Relaxed structures from a DFT study of interstitial O near the interface of amorphous Al2O3 on amorphous In3GaZn2O8

They can include metastable forms and reference structures, such as a clean host or a free molecule. Learned potentials proposed many of the starting structures, and made any amorphous part.

A periodic cell (Al52Ga10In30O159Zn20, net moment 2 μB), relaxed in r2SCAN:
271
Lattice="11 0 0 0 11 0 0 0 26.1985" pbc="T T T"
O 0.353 10.053 0.206
O 7.546 9.453 0.256
In 8.268 3.499 0.382
In 2.569 3.736 0.636
O 5.561 7.142 0.645
Zn 6.94 0.223 0.804
Zn 3.627 0.33 0.779
Ga 5.746 5.249 1.049
O 9.229 5.171 1.017
In 3.485 7.441 1.105
In 9.409 9.104 1.078
O 5.991 3.184 1.157
O 1.333 7.72 1.165
O 3.867 5.204 1.425
In 0.095 6.023 1.411
Zn 0.068 2.408 1.615
O 9.201 2.229 1.712
O 3.292 9.667 1.741
O 3.316 2.033 1.917
Zn 1.356 9.711 1.951
O 1.058 3.961 2.27
O 5.867 0.102 2.436
O 9.454 7.485 2.405
O 0.884 0.785 2.567
O 8.869 10.515 2.573
Zn 8.466 5.72 2.72
In 5.35 2.117 2.799
O 6.532 5.617 2.772
O 3.957 7.262 3.17
Zn 4.152 5.186 3.423
Ga 10.342 0.091 3.506
Ga 2.36 1.54 3.469
Zn 8.893 2.726 3.53
O 0.587 6.504 3.607
O 0.258 9.435 3.622
In 4.305 9.458 3.567
O 7.183 1.97 3.938
O 9.459 4.5 4.019
Ga 10.212 7.728 4.108
In 7.285 10.699 4.146
O 4.734 3.522 4.219
O 6.162 8.928 4.249
O 3.578 0.38 4.275
In 0.672 4.434 4.308
Zn 2.327 7.122 4.282
O 10.071 1.502 4.61
In 6.434 6.883 4.578
O 2.675 5.289 4.821
O 1.804 2.579 4.89
O 8.56 7.123 5.005
O 2.947 8.731 5.209
Zn 1.187 9.504 5.368
In 6.343 2.879 5.631
O 8.869 10.167 5.564
O 6.877 4.995 5.714
O 10.871 8.094 5.884
Zn 4.337 0.518 6.044
O 6.374 0.513 5.984
In 8.992 4.99 6.062
In 3.176 3.898 6.191
O 5.119 6.876 6.236
O 0.146 4.849 6.301
In 9.195 1.034 6.478
Zn 1.195 1.62 6.515
O 4.541 2.387 6.633
O 8.163 2.95 6.757
In 8.913 8.407 6.833
O 1.107 10.694 6.843
Zn 0.421 6.573 7.06
In 3.901 8.254 7.094
Zn 5.865 5.481 7.332
O 10.629 2.105 7.463
O 9.394 6.421 7.645
O 4.315 10.296 7.581
O 2.138 2.844 7.743
O 1.804 7.776 7.848
O 7.156 8.715 7.895
In 6.466 10.759 7.981
O 4.183 4.722 8.104
Ga 0.935 9.48 8.198
O 8.401 0.556 8.383
In 4.021 2.563 8.72
O 10.183 9.142 8.752
O 5.971 1.72 8.923
In 7.796 2.779 8.857
O 6.829 4.858 8.941
In 0.404 3.061 9.121
Zn 8.668 5.604 9.241
O 4.397 7.998 9.186
O 9.457 3.86 9.702
Zn 2.3 7.529 9.806
In 6.574 8.142 9.822
O 1.84 9.664 9.801
In 3.994 10.095 9.834
O 3.313 1.067 9.988
In 4.831 5.242 10.091
O 6.124 10.181 10.112
In 9.278 0.094 10.205
O 10.911 1.323 10.293
Ga 10.166 8.07 10.32
O 1.851 3.8 10.401
O 8.511 7.214 10.368
Zn 1.555 0.451 10.64
O 0.543 6.925 10.588
O 4.638 3.27 10.74
Zn 5.965 1.615 10.918
O 7.972 1.694 10.862
O 3.22 6.358 11.072
O 6.022 6.581 11.192
O 9.884 9.528 11.497
Ga 2.994 2.825 11.593
In 9.216 2.999 11.869
In 1.427 5.392 11.881
O 3.717 9.54 11.924
Zn 7.888 6.391 12.109
O 2.094 1.347 12.302
In 4.481 7.527 12.346
O 10.833 4.074 12.406
O 7.938 4.548 12.587
O 5.395 1.268 12.703
O 6.166 8.696 12.823
O 2.918 4.165 12.856
Zn 5.358 10.399 12.985
O 9.975 1.44 13.24
Ga 9.933 8.961 13.293
O 8.68 7.591 13.405
Ga 0.787 1.498 13.557
In 2.421 9.547 13.615
O 0.63 8.412 13.718
O 0.865 5.763 14.022
O 3.36 7.619 14.027
Al 10.93 4.313 14.139
Ga 5.957 2.129 14.217
O 5.712 3.964 14.222
Al 7.573 4.302 14.307
Zn 3.867 4.5 14.393
O 7.742 2.494 14.53
In 7.218 8.569 14.609
O 4.056 10.529 14.605
O 1.178 10.996 14.554
O 0.951 2.965 14.654
O 9.336 9.915 14.749
O 6.631 10.648 14.772
O 9.424 4.607 15.015
Al 0.656 7.173 15.015
In 9.09 1.041 15.176
O 7.265 5.789 15.35
O 5.197 1.649 15.883
O 4.039 5.782 15.922
O 10.137 7.373 15.909
Al 3.593 7.611 15.858
O 5.53 7.757 15.901
O 2.806 9.312 15.889
Al 5.251 10.878 15.858
Al 8.94 6.079 16.019
O 1.883 6.879 16.235
Al 1.635 10.62 16.244
O 2.998 3.554 16.26
Al 1.23 2.671 16.401
Al 5.769 5.9 16.398
Al 9.501 9.362 16.499
O 10.434 2.098 16.559
O 7.974 8.401 16.609
Al 2.346 5.204 16.705
O 2.074 1.191 16.866
Al 4.528 2.908 16.943
O 0.651 4.304 17.046
O 0.212 9.834 16.993
O 8.59 10.971 16.993
O 5.751 4.186 17.192
O 5.308 9.918 17.332
Al 9.785 3.54 17.354
O 8.826 5.088 17.518
Al 6.408 8.343 17.451
O 8.043 2.715 17.707
O 6.532 6.489 17.936
O 3.807 7.774 17.893
Al 7.274 4.279 18.089
Al 8.008 1.045 18.283
O 2.527 10.337 18.322
O 4.221 2.069 18.439
Al 3.987 9.427 18.405
O 2.526 5.304 18.46
Al 2.571 1.194 18.72
Al 0.787 9.66 18.708
O 1.411 2.56 18.899
Al 2.658 6.97 18.959
O 6.497 0.57 19.116
Al 1.077 4.369 19.084
O 10.167 3.489 19.157
O 1.284 8.025 19.164
O 6.751 8.611 19.198
O 10.091 9.107 19.284
O 0 5.761 19.43
O 9.28 0.96 19.518
Al 10.854 1.869 19.626
Al 7.152 6.862 19.605
O 0.661 0.185 19.678
O 7.462 4.693 19.817
Al 5.115 1.558 19.928
Al 9.385 5.042 19.921
Al 10.61 7.45 19.89
O 8.86 6.809 19.982
O 4.498 9.392 20.167
Al 6.38 10.034 20.269
Al 9.5 10.39 20.311
O 3.381 0.931 20.395
O 3.392 6.811 20.553
O 5.911 6.421 20.827
O 5.898 2.86 20.949
O 1.802 4.345 20.915
O 7.967 10.168 21.072
Al 6.126 4.668 21.277
Al 4.797 7.795 21.29
O 5.592 0.395 21.369
O 0.403 1.923 21.359
Al 0.898 0.2 21.549
Al 3.777 10.535 21.479
O 9.797 4.651 21.612
Al 2.915 5.526 21.649
O 0.11 7.443 21.611
O 2.065 9.864 21.588
O 10.369 10.397 21.828
O 6.128 8.791 21.997
Al 1.37 3.12 22.106
O 4.343 4.604 22.198
Al 6.491 1.721 22.28
Al 1.671 8.168 22.39
Al 0.077 5.765 22.506
O 3.592 8.258 22.596
O 8.153 2.284 22.691
Al 7.531 9.557 22.656
O 7.157 4.857 22.808
O 1.847 6.322 22.809
O 2.758 2.429 23.016
Al 8.797 4.083 22.965
O 0.617 4.067 23.337
O 3.986 10.934 23.295
O 1.015 0.434 23.486
Al 4.137 3.424 23.507
O 8.923 8.864 23.517
Al 10.385 9.949 23.497
O 7.034 0.072 23.586
O 5.579 2.402 23.68
O 9.791 5.872 23.77
Al 2.658 0.877 23.903
O 0.713 8.792 23.878
O 4.964 6.408 24.121
Al 8.494 1.447 24.248
Al 6.517 5.735 24.229
Al 4.111 7.886 24.215
Al 9.206 7.342 24.448
Al 5.408 10.781 24.352
O 9.805 0.298 24.603
O 9.322 3.355 24.599
O 5.354 9.078 24.831
O 7.516 7.071 24.873
Al 0.047 3.85 24.962
O 3.997 3.386 25.296
Al 0.528 0.602 25.356
O 2.793 8.031 25.359
O 2.352 0.627 25.582
Al 5.679 2.588 25.587
O 6.569 4.567 25.564
Al 1.002 8.388 25.632
O 7.445 1.768 25.66
O 5.182 0.755 25.827
O 10.241 7.744 25.817
Al 6.518 8.188 25.838
O 0.448 2.329 25.858
O 1.001 4.948 25.972

A periodic cell (Al52Ga10In30O159Zn20, charge -2), relaxed in r2SCAN:
271
Lattice="11 0 0 0 11 0 0 0 26.1985" pbc="T T T"
O 0.367 10.041 0.206
O 7.546 9.431 0.254
In 8.282 3.486 0.356
In 2.569 3.714 0.634
O 5.561 7.124 0.644
Zn 6.947 0.206 0.806
Zn 3.643 0.315 0.784
Ga 5.746 5.227 1.045
O 9.233 5.162 1.007
O 5.987 3.165 1.144
In 3.486 7.425 1.103
In 9.411 9.092 1.087
O 1.334 7.703 1.161
O 3.866 5.187 1.416
In 0.102 6.002 1.421
Zn 0.063 2.386 1.623
O 9.194 2.229 1.707
O 3.293 9.651 1.74
O 3.308 2.019 1.913
Zn 1.359 9.711 1.955
O 1.052 3.948 2.265
O 5.858 0.094 2.419
O 9.458 7.467 2.401
O 0.88 0.772 2.575
O 8.865 10.511 2.564
Zn 8.471 5.699 2.717
In 5.349 2.103 2.792
O 6.54 5.605 2.754
O 3.951 7.246 3.163
Zn 4.158 5.178 3.425
Ga 10.332 0.074 3.524
Ga 2.356 1.538 3.479
Zn 8.88 2.718 3.531
O 0.588 6.489 3.598
O 0.251 9.42 3.61
In 4.301 9.444 3.574
O 7.175 1.955 3.934
O 9.46 4.491 4.017
Ga 10.21 7.709 4.112
O 4.746 3.514 4.187
O 6.177 8.915 4.2
In 7.28 10.701 4.16
O 3.575 0.371 4.268
In 0.673 4.416 4.309
Zn 2.326 7.107 4.289
O 10.059 1.503 4.598
In 6.448 6.876 4.574
O 2.679 5.274 4.809
O 1.797 2.579 4.891
O 8.563 7.127 4.998
O 2.944 8.721 5.197
Zn 1.185 9.492 5.363
In 6.32 2.88 5.627
O 8.879 10.178 5.555
O 6.883 4.997 5.687
O 10.871 8.087 5.875
O 6.343 0.498 5.973
Zn 4.312 0.522 6.054
In 8.995 4.963 6.077
In 3.138 3.938 6.249
O 5.114 6.881 6.203
O 0.158 4.869 6.285
In 9.227 1.041 6.5
Zn 1.193 1.628 6.545
O 4.512 2.4 6.61
O 8.137 2.94 6.73
In 8.917 8.409 6.844
O 1.085 10.693 6.821
Zn 0.412 6.577 7.085
In 3.899 8.238 7.1
Zn 5.879 5.499 7.321
O 10.616 2.153 7.459
O 9.389 6.41 7.638
O 4.305 10.284 7.569
O 2.14 2.849 7.768
O 1.804 7.777 7.844
O 7.152 8.712 7.886
In 6.467 10.764 7.98
O 4.174 4.752 8.069
Ga 0.923 9.485 8.182
O 8.408 0.541 8.388
In 4.019 2.57 8.722
O 10.176 9.117 8.721
In 7.821 2.805 8.841
O 5.986 1.754 8.883
O 6.834 4.875 8.919
In 0.391 3.048 9.143
O 4.424 7.971 9.162
Zn 8.662 5.619 9.263
O 9.456 3.882 9.708
In 6.573 8.155 9.842
O 1.826 9.665 9.771
In 3.99 10.077 9.832
Zn 2.267 7.588 9.852
O 3.338 1.051 9.975
In 4.773 5.309 10.064
O 6.121 10.194 10.083
In 9.278 0.127 10.241
O 10.949 1.284 10.262
Ga 10.148 8.092 10.323
O 1.823 3.84 10.408
O 8.497 7.236 10.37
O 0.509 6.932 10.575
Zn 1.594 0.436 10.678
O 4.594 3.329 10.694
O 7.988 1.737 10.832
Zn 5.97 1.703 10.865
O 3.197 6.406 11.079
O 6.005 6.583 11.187
O 9.89 9.539 11.504
Ga 2.973 2.884 11.607
In 9.167 3.019 11.936
In 1.407 5.431 11.892
O 3.645 9.483 11.865
Zn 7.862 6.461 12.146
O 2.072 1.408 12.301
O 10.806 4.091 12.407
In 4.501 7.566 12.377
O 5.475 1.361 12.624
O 7.925 4.607 12.602
O 6.218 8.745 12.752
Zn 5.34 10.464 12.807
O 2.921 4.227 12.855
O 9.934 1.413 13.232
Ga 10.006 8.957 13.316
O 8.712 7.622 13.432
Ga 0.745 1.492 13.56
O 0.704 8.443 13.738
In 2.562 9.586 13.764
O 0.832 5.802 14
Al 10.914 4.344 14.137
O 3.386 7.571 14.063
Ga 5.955 2.149 14.186
O 5.705 3.996 14.231
Al 7.56 4.341 14.319
Zn 3.881 4.584 14.379
O 4.263 10.57 14.413
O 7.749 2.547 14.493
O 1.206 0.036 14.576
O 0.938 2.99 14.626
In 7.237 8.713 14.561
O 9.412 9.899 14.78
O 6.854 10.79 14.893
O 9.431 4.648 15.041
Al 0.695 7.199 15.035
In 8.93 0.963 15.179
O 7.267 5.796 15.372
Al 5.304 10.891 15.75
O 5.207 1.672 15.856
O 10.178 7.394 15.947
Al 3.554 7.632 15.905
O 5.528 7.77 15.901
O 4.044 5.78 15.967
Al 8.933 6.138 16.035
O 2.703 9.246 15.975
O 2.996 3.528 16.25
O 1.872 6.792 16.267
Al 1.616 10.584 16.257
Al 1.198 2.631 16.351
Al 5.773 5.929 16.398
O 10.401 2.087 16.512
Al 9.518 9.35 16.532
O 7.989 8.363 16.578
Al 2.371 5.157 16.728
O 2.054 1.177 16.889
Al 4.547 2.917 16.908
O 0.665 4.242 17.09
O 0.196 9.854 17.051
O 8.633 10.922 17.085
O 5.757 4.198 17.195
Al 9.782 3.526 17.325
O 5.294 9.948 17.285
Al 6.412 8.374 17.41
O 8.84 5.094 17.531
O 8.039 2.711 17.697
O 6.544 6.497 17.938
O 3.815 7.767 17.923
Al 7.281 4.285 18.074
Al 8.021 1.04 18.288
Al 3.963 9.448 18.344
O 4.237 2.099 18.426
O 2.506 10.372 18.431
O 2.529 5.273 18.489
Al 2.615 1.228 18.693
Al 0.776 9.649 18.735
O 1.405 2.511 18.984
Al 2.65 6.955 18.953
O 6.489 0.584 19.109
Al 1.058 4.337 19.067
O 10.166 3.476 19.152
O 1.282 8.013 19.184
O 6.754 8.633 19.168
O 10.071 9.068 19.303
O 10.998 5.744 19.442
O 9.227 1.005 19.586
Al 7.155 6.896 19.583
Al 10.829 1.858 19.664
O 0.514 0.116 19.768
O 7.464 4.667 19.816
Al 5.125 1.571 19.91
Al 9.377 5.024 19.908
Al 10.603 7.433 19.895
O 8.851 6.79 19.998
O 4.508 9.407 20.153
Al 6.391 10.057 20.229
Al 9.546 10.406 20.306
O 3.408 0.962 20.395
O 3.389 6.809 20.554
O 5.918 6.432 20.81
O 5.895 2.874 20.941
O 1.793 4.344 20.932
O 7.98 10.135 21.043
Al 6.146 4.681 21.247
Al 4.792 7.809 21.264
O 5.617 0.403 21.372
O 0.382 1.91 21.404
Al 3.777 10.55 21.452
Al 0.857 0.185 21.605
O 9.795 4.632 21.612
Al 2.916 5.522 21.645
O 0.111 7.431 21.619
O 2.063 9.879 21.609
O 10.326 10.384 21.893
O 6.119 8.775 22.018
Al 1.377 3.109 22.109
O 4.348 4.605 22.196
Al 6.487 1.745 22.253
Al 1.673 8.16 22.387
Al 0.085 5.747 22.498
O 3.588 8.245 22.593
Al 7.542 9.531 22.622
O 8.151 2.261 22.703
O 7.162 4.846 22.799
O 1.852 6.315 22.815
O 2.768 2.417 23.015
Al 8.8 4.058 22.965
O 0.631 4.057 23.343
O 3.997 10.925 23.284
O 1.023 0.434 23.514
Al 4.143 3.419 23.498
O 8.902 8.822 23.527
Al 10.355 9.897 23.536
O 7.065 0.033 23.602
O 5.586 2.395 23.671
O 9.809 5.862 23.77
Al 2.674 0.868 23.908
O 0.715 8.777 23.885
O 4.962 6.389 24.136
Al 8.448 1.353 24.232
Al 6.513 5.713 24.222
Al 4.111 7.87 24.207
Al 5.419 10.754 24.336
Al 9.201 7.31 24.46
O 9.799 0.262 24.627
O 9.328 3.367 24.602
O 5.351 9.059 24.835
O 7.514 7.037 24.888
Al 0.049 3.843 24.962
O 3.999 3.371 25.288
Al 0.538 0.591 25.355
O 2.796 8.018 25.357
O 2.367 0.624 25.59
Al 5.681 2.572 25.579
O 6.568 4.541 25.552
Al 1.006 8.373 25.637
O 7.447 1.746 25.656
O 5.186 0.736 25.808
O 10.237 7.743 25.816
Al 6.517 8.167 25.836
O 0.449 2.318 25.861
O 1.008 4.938 25.973

A periodic cell (Al52Ga10In30O159Zn20, charge -1, net moment 1 μB), relaxed in r2SCAN:
271
Lattice="11 0 0 0 11 0 0 0 26.1985" pbc="T T T"
O 7.53 9.447 0.247
O 0.332 10.04 0.213
In 8.249 3.49 0.405
In 2.544 3.69 0.658
O 5.54 7.138 0.666
Zn 6.939 0.214 0.814
Zn 3.614 0.293 0.772
O 9.21 5.148 1.061
Ga 5.72 5.235 1.063
In 3.45 7.404 1.103
In 9.387 9.081 1.072
O 5.957 3.152 1.165
O 1.295 7.692 1.168
O 3.839 5.172 1.429
In 0.075 5.985 1.43
Zn 0.038 2.378 1.645
O 9.17 2.221 1.749
O 3.252 9.634 1.736
O 3.275 1.981 1.935
Zn 1.319 9.688 1.96
O 1.039 3.92 2.304
O 5.83 0.068 2.422
O 9.392 7.471 2.403
O 0.842 0.752 2.602
O 8.826 10.506 2.555
In 5.308 2.082 2.804
O 6.507 5.574 2.768
Zn 8.443 5.68 2.771
O 3.878 7.208 3.174
Zn 4.059 5.134 3.437
Ga 10.291 0.045 3.528
Ga 2.328 1.49 3.503
Zn 8.845 2.679 3.578
O 0.499 6.437 3.609
O 0.205 9.39 3.607
In 4.231 9.399 3.572
O 7.126 1.91 3.949
O 9.421 4.448 4.076
Ga 10.135 7.69 4.104
In 7.225 10.628 4.127
O 4.652 3.473 4.232
O 6.09 8.865 4.237
O 3.563 0.33 4.291
Zn 2.234 7.057 4.259
In 0.6 4.374 4.362
In 6.358 6.809 4.576
O 10.028 1.444 4.66
O 2.58 5.227 4.845
O 1.74 2.513 4.931
O 8.483 7.044 4.991
O 2.826 8.679 5.179
Zn 1.079 9.453 5.388
O 8.846 10.059 5.487
In 6.312 2.813 5.652
O 6.819 4.906 5.662
O 10.797 8.021 5.858
O 6.426 0.419 6.037
Zn 4.376 0.392 6.056
In 8.896 4.961 6.127
In 3.169 3.804 6.177
O 4.994 6.74 6.17
O 0.078 4.739 6.405
In 9.079 0.906 6.466
Zn 1.114 1.573 6.573
O 4.52 2.264 6.616
O 8.184 2.861 6.697
In 8.826 8.347 6.823
O 0.869 10.675 6.826
In 3.761 8.124 7.022
Zn 0.343 6.526 7.094
Zn 5.835 5.431 7.342
O 4.306 10.127 7.534
O 10.498 2.111 7.558
O 9.393 6.434 7.655
O 2.124 2.742 7.773
O 7.021 8.532 7.821
O 1.624 7.796 7.885
O 4.161 4.595 8.005
In 6.429 10.598 8.064
Ga 0.761 9.496 8.219
O 8.368 0.434 8.371
O 7.101 4.827 8.638
In 4.065 2.444 8.715
In 7.843 2.835 8.813
O 10.012 9.174 8.773
O 6.045 1.653 8.905
In 0.478 3.368 9.038
O 4.179 7.725 9.037
Zn 8.738 5.664 9.319
In 6.281 7.689 9.648
O 3.497 0.833 9.847
O 0.093 1.355 9.841
O 9.549 3.946 9.75
O 1.679 9.71 9.806
In 3.866 9.811 9.796
Zn 1.866 7.658 9.929
In 3.87 5.31 9.982
O 1.805 4.56 10.053
O 6.003 9.758 10.103
In 9.38 0.245 10.162
O 8.265 7.234 10.426
Ga 9.856 8.197 10.388
Zn 1.732 0.652 10.507
O 4.515 3.25 10.68
O 0.161 7.003 10.68
Zn 5.962 1.623 10.845
O 8.102 1.849 10.762
O 5.6 6.13 10.916
O 2.882 6.77 11.268
O 9.797 9.704 11.532
In 9.14 3.206 11.909
In 1.255 5.545 11.915
O 3.71 9.728 11.919
O 1.915 1.784 12.06
Ga 3.436 2.848 12.133
Zn 5.659 9.833 12.174
Zn 7.692 6.684 12.268
O 6.09 0.665 12.407
O 10.862 4.07 12.501
O 3.079 4.595 12.748
O 7.944 4.782 12.658
In 4.524 6.522 12.748
O 6.139 8.02 12.799
O 9.984 1.609 13.304
Ga 9.98 9.179 13.344
Ga 0.844 1.552 13.527
O 8.719 7.848 13.488
In 2.601 9.395 13.571
O 4.316 2.372 13.675
O 0.647 8.495 13.765
Ga 5.843 1.415 14.094
O 0.832 5.79 14.064
O 3.383 7.527 14.106
Al 0.028 4.273 14.246
Al 7.187 4.379 14.184
O 5.511 5.051 14.213
O 1.437 0.045 14.379
O 7.38 2.594 14.361
Zn 3.743 4.092 14.529
In 7.083 8.616 14.607
O 1.11 2.959 14.705
O 6.348 10.582 14.773
O 9.461 10.142 14.852
Al 0.738 7.22 15.011
In 9.036 1.291 15.188
O 9.705 4.436 15.384
O 7.484 5.707 15.428
O 3.018 9.421 15.729
O 10.166 7.393 15.883
Al 3.573 7.661 15.946
O 5.623 7.668 15.912
Al 5.704 5.801 16.01
O 5.335 1.549 16.055
O 3.936 5.852 16.085
Al 9.094 5.99 16.067
Al 1.778 10.604 16.109
O 3.066 3.542 16.339
O 1.828 6.954 16.335
Al 9.714 9.115 16.325
Al 6.211 0.085 16.461
Al 1.284 2.662 16.499
O 10.448 2.099 16.634
O 8.017 8.64 16.618
O 7.911 0.49 16.826
O 2.104 1.152 16.845
Al 2.391 5.255 16.773
O 0.304 9.82 16.9
Al 4.626 2.875 16.965
O 5.796 4.22 17.031
O 0.747 4.331 17.083
Al 9.836 3.677 17.273
O 5.498 9.826 17.442
Al 6.508 8.215 17.493
O 8.074 3.013 17.75
O 8.994 5.282 17.69
O 3.824 7.818 17.907
Al 7.261 4.616 18.025
O 6.663 6.433 17.983
O 2.609 10.342 18.328
Al 7.942 1.379 18.35
Al 4.075 9.453 18.389
O 4.231 2.137 18.495
O 2.558 5.335 18.53
Al 0.845 9.681 18.639
Al 2.612 1.187 18.689
O 1.458 2.565 18.819
Al 2.681 7.011 18.977
O 6.477 0.693 19.126
O 10.252 3.535 19.134
Al 1.102 4.391 19.092
O 1.315 8.074 19.189
O 10.118 9.137 19.211
O 6.802 8.576 19.261
O 9.302 0.989 19.401
Al 10.894 1.896 19.539
O 0.067 5.81 19.478
O 0.684 0.202 19.608
Al 7.207 6.854 19.701
O 7.463 4.781 19.844
Al 9.425 5.084 19.862
Al 10.644 7.498 19.903
Al 5.091 1.621 19.98
O 8.917 6.857 20.064
O 4.536 9.422 20.178
Al 9.504 10.419 20.231
Al 6.389 10.055 20.254
O 3.367 0.96 20.416
O 3.41 6.846 20.577
O 1.826 4.329 20.92
O 5.924 6.452 20.901
O 5.915 2.895 20.988
O 7.979 10.242 21.042
O 0.428 1.927 21.293
Al 6.155 4.695 21.296
Al 4.816 7.827 21.313
O 5.596 0.428 21.377
Al 0.919 0.209 21.472
Al 3.793 10.56 21.475
O 9.811 4.66 21.582
Al 2.926 5.529 21.64
O 0.127 7.494 21.628
O 2.086 9.879 21.582
O 10.382 10.415 21.759
O 6.144 8.837 22.02
Al 1.359 3.117 22.102
O 4.342 4.613 22.223
Al 6.5 1.741 22.305
Al 1.688 8.179 22.39
Al 0.07 5.784 22.471
O 3.599 8.267 22.621
Al 7.559 9.606 22.631
O 8.166 2.303 22.701
O 7.169 4.866 22.837
O 1.842 6.316 22.797
O 2.744 2.428 23.028
Al 8.826 4.124 22.965
O 0.591 4.05 23.337
O 3.987 10.941 23.293
Al 10.42 9.988 23.443
O 0.992 0.434 23.462
Al 4.124 3.425 23.52
O 8.946 8.897 23.482
O 7.035 0.092 23.587
O 5.575 2.415 23.7
O 9.77 5.889 23.731
Al 2.639 0.862 23.888
O 0.725 8.814 23.877
O 4.96 6.404 24.167
Al 4.098 7.877 24.237
Al 8.501 1.47 24.258
Al 6.516 5.734 24.251
Al 5.407 10.771 24.348
Al 9.195 7.368 24.41
O 9.804 0.305 24.588
O 9.316 3.367 24.62
O 7.511 7.088 24.868
O 5.327 9.078 24.854
Al 0.049 3.819 24.97
O 3.977 3.369 25.312
Al 0.516 0.582 25.359
O 2.766 8.005 25.367
O 2.339 0.595 25.568
Al 5.659 2.567 25.6
O 6.563 4.575 25.598
Al 0.975 8.377 25.63
O 7.441 1.764 25.671
O 5.172 0.74 25.828
O 10.221 7.739 25.795
Al 6.496 8.18 25.846
O 0.439 2.303 25.881
O 0.987 4.917 25.991
